First-principles data

* diamond cubic elemental silicon, Cl interstitial, q = +1, defect density 1×10²⁰ cm⁻³, without phonon-carrier scattering: r²SCAN + T-matrix and Boltzmann transport (remark: this method missed its lab check on dopants that give free carriers; rough, as an atom is too loosely held to be harmonic) lattice thermal conductivity (T = 300 K, boundary mean free path Λb = 20 nm) 14.1 W/mK, lattice thermal conductivity (T = 300 K, boundary mean free path Λb = 100 nm) 28.5 W/mK, lattice thermal conductivity (T = 300 K, boundary mean free path Λb = 1000 nm) 49.7 W/mK
* monoclinic As2Se3 [P21/c], interstitial Mg: DD-RSH-CAM (remark: a further charge may be stable; a lower state may be missing; this method missed its lab check) maximum stable charge state, q_max 2 e, minimum stable charge q_min 0.00 e
* InGaZnO4 (amorphous, low density, 5.53 g/cm³), Ga atom (neighbours O at 1.86, 1.93, 1.94 and 2.10 Å; H at 1.74 Å; nearest metal Zn at 3.14 Å; 1.74 Å from the defect) at interstitial H (charge -1; as H on metal; nearest metals Ga at 1.7 Å, Zn at 1.8 Å, Zn at 2.1 Å, Zn at 3.3 Å and Ga at 3.7 Å): LAK on r²SCAN geometries (remark: such values missed their lab check; a learned potential made the glass; usually not the lowest form at this charge; includes a lasting rearrangement of the glass) C_Q (e²qQ/h) of ⁷¹Ga -7.5 MHz, electric-field-gradient (EFG) asymmetry η 0.46
* hafnium(IV) oxide [#29], N-on-O substitution, charge +2, spin 1/2, on the O site with 3 Hf at a mean 2.10 Å, about C1 symmetry, nucleus: Hf with 7 O at 2.03 to 2.42 Å, 3.22 Å from the atom with the most spin: DD-PBE0 on HSE06 geometries (remark: the electron may be partly the host's own; the isotropic part lacks core polarization) isotropic hyperfine coupling constant of ¹⁷⁷Hf 18.7 MHz, axial part (A∥ − A_iso)/2 of the ¹⁷⁷Hf hyperfine tensor 2.14 MHz
* wurtzite AlN containing 4.17 at.% boron relative to total cations, (0001) epitaxial film, -1% biaxial strain, alloy modeled by one Al46B2N48 SQS: r²SCAN (remark: not checked against measurements) a-axis lattice parameter 3.055 Å, c-axis length 4.973 Å
* gas-phase reaction BCl3(thf) → BCl3 + THF, thf: tetrahydrofuran: a collision-limit estimate on CCSD(T)//PBE0-D3(BJ) (remark: not checked against measurements) log10 of the upper-bound first-order rate constant (s⁻¹) in the high-pressure limit at 200 °C 10.3, log10 of the upper-bound first-order rate constant (s⁻¹) in the high-pressure limit at 300 °C 11.7, log10 of the upper-bound first-order rate constant (s⁻¹) in the high-pressure limit at 400 °C 12.7
* β-gallium sesquioxide, Zn-on-Ga substitution, ground-state configuration in each charge state: r²SCAN (remark: not checked against measurements) V_rel (q = -1, EF = VBM) 4.0 Å3, Ω_rel for q = -1 with EF at the conduction-band minimum -3.2 Å3, rate of change of the formation energy with equibiaxial tensile strain in (001), charge -1, Fermi level at the top of the valence band -70 meV/%, strain coefficient of the formation energy for uniaxial stress along [100], tension positive, charge state q = -1, EF = VBM -17 meV/%
* wurtzite AlN [P63mc], C on Al's site, charge 0, spin 1/2, about Cs symmetry, nucleus: N with 1 C at 1.48 Å and 3 Al at 1.94 to 2.03 Å, 1.48 Å from the atom with the most spin: r²SCAN on HSE06 geometries ¹⁴N nuclear quadrupole coupling constant 3.33 MHz, atomic spin population (Voronoi partitioning) 0.025 electrons
* diamond-cubic germanium, interstitial Pt (Pt_{i}) diffusion, path: the lowest for long-range travel, charge 0: r²SCAN (remark: this method missed its lab check) lowest eigenvalue of the saddle-point elastic dipole tensor relative to the orientation-averaged ground state (positive for lattice expansion) -3.9 eV, ΔP2 (ΔP1 ≤ ΔP2 ≤ ΔP3), principal values of the saddle-point elastic dipole minus the orientation-averaged ground-state dipole, positive = expansive -2.6 eV, maximum eigenvalue of the elastic dipole difference P_saddle − ⟨Pgs⟩, with ⟨ ⟩ the average over orientations (positive = expansive) 2.8 eV
* 4H-carborundum, Pt-on-Si substitution, polytype 4H, site Si_h, q = +2, N_def = 1E20 cm^-3, carrier scattering excluded, direction-averaged: PBEsol (partly with r²SCAN force constants) + T-matrix and Boltzmann transport (remark: the same calculation in r2SCAN missed its lab check on dopants that give free carriers; the defect's scattering is probably a little low; from a small supercell, whose images affect the defect strongly) lattice thermal conductivity (T = 300 K, boundary mean free path Λb = 20 nm) 24.6 W/mK, lattice thermal conductivity (T = 300 K, boundary mean free path Λb = 100 nm) 52.0 W/mK, lattice thermal conductivity (T = 300 K, boundary mean free path Λb = 1000 nm) 80.3 W/mK
* gas-phase dissociative electron attachment e⁻ + SiI(OMe) → SiI⁻ + OCH3: B2GP-PLYP-D3(BJ)//ωB97X-D3(BJ) (remark: not checked against measurements) thermodynamic threshold (T = 0 K) 3.22 eV
* rock salt GaN with Gd on 8.33% of the cation sites, stress-free, one quasi-random Ga44Gd4N48 cell: HSE06 on r²SCAN+rVV10 geometries (remark: this method missed its lab check; 4f levels left out) calculated band-gap energy (counting any defect levels) 1.81 eV
* monolayer MoTe2 with an adsorbed Cu_2 cluster, most stable three-dimensional or standing geometry: r²SCAN+rVV10 minimum intra-cluster Cu-Cu bond length 2.22 Å, minimum distance to surface Te atoms 2.50 Å, cluster net charge from Bader analysis -0.09 e, sum of the Hirshfeld spin moments of the cluster atoms 0.0 μB, cluster adhesion energy referenced to the unrelaxed gas-phase cluster in its supported shape (positive means bound) 1.71 eV
* uncovered (0001) face of cobalt, F atom (in F5Mo; bonded to Mo, and to Co of the surface; one of 2 alike) of the adsorbed product of the step MoF6 → MoF5* + F*, surface coverage 1.19 nm⁻²: RPBE ΔSCF on r²SCAN+rVV10 geometries (remark: its lab check passed, but had no case like this; the product may have lower forms) binding energy Eb of the fluorine 1s level with respect to the Fermi energy after calibration to one experimental line 683.90 eV
* the reaction NHN* → N2* + H* on Ru(10-15): optB88-vdW//rev-vdW-DF2 (remark: not checked against measurements) energy of reaction with all species adsorbed separately -0.22 eV
* polar orthorhombic (Pca21) HfO2 with Gd on 12.5% of the cation sites and compensating vacancies on 3.12% of the O sites, zero pressure, one Hf28Gd4O62 SQS: LDA (remark: not checked against measurements) ε∞ (mean) 5.03